Task: estimate the r²SCAN+rVV10 result for the reaction AlCl3 → AlCl* + Cl* + Cl* at a full inhibitor layer of (dimethylamino)trimethylsilane (bound by SiMe3(NMe2) → SiC5H14N* + ½ H2; 2.0 per nm²) on bare molybdenum(110) (surface cell area 1.54 nm²) (remark: the inhibitors move aside, over an unknown barrier).
Answer: net Bader charge of the reacting Al atom at the TS 1.59 e and net Bader charge of the reacting Cl atom at the TS -0.74 e

Task: estimate the r²SCAN+rVV10 result for the reaction MoCl5 → MoCl4* + Cl* at a full inhibitor layer of FC6H4NH2 (bound by FC6H4NH2 + OH* → C6H5NF* + H2O; 3.6 per nm²), less one molecule per cell, on amorphous Al2O3 with 7.2×10¹⁴ OH/cm² (surface cell area 1.11 nm²) (remark: an unconfirmed saddle; one patch of a glass that a learned potential made; the slab has a lower form).
Answer: net Bader charge of the reacting Al atom at the TS 2.57 e, net Bader charge of the reacting O atom at the TS -1.55 e, net Bader charge of the reacting Mo atom at the TS 1.90 e and net Bader charge of the reacting Cl atom at the TS -0.79 e

Q: What does r²SCAN+rVV10 give for the reaction [C6H5N]H* + AlH3(NMe3) → [C6H5N]AlH2(NMe3)* + H2 (AlH3(NMe3) = trihydrido(trimethylamine)aluminium) at a full inhibitor layer of aniline (bound by aniline → C6H6N* + ½ H2; 4.5 per nm²), less one molecule per cell, on clean (100)-oriented TiN surface (surface cell area 1.78 nm²)?
A: The net Bader charge of the reacting Al atom at the TS is 2.43 e.

Task: estimate the r²SCAN+rVV10 result for the reaction AlCl3 → AlCl2* + Cl* at a full inhibitor layer of aniline (bound by aniline → C6H6N* + ½ H2; 5.4 per nm²) on bare copper(111) (surface cell area 1.48 nm²) (remark: an inhibitor lifts off the surface, over an unknown barrier; includes a rearrangement of the surface).
Answer: net Bader charge of the reacting Al atom at the TS 2.46 e and net Bader charge of the reacting Cl atom at the TS -0.66 e